Simulation summary

| Crystal | Space group | System | Theory | Result |
|---|---|---|---|---|
| Mg1 Pd2 Zn1 | P4/mmm | - | PBEsol | compression modulus 134 GPa |
| Bi1 In1 Mg1 | Pnma | neutral In-on-Bi antisite (InBi), 24-atom cell | HSEsol | density of states within about 0.4 eV of the Fermi energy 0.284 states/eV per atom |